Calculated properties

With DFT (r2SCAN), we obtain for Ga₂B₂As₃Sb (space group P3m1) (ε_biax = -2% in the (101̄0) plane) a V/N of 19 Å³ per atom.
With MACE-MPA-0 (machine-learned potential), we obtain for VSi (space group P2₁3) a V/N of 13 Å³ per atom.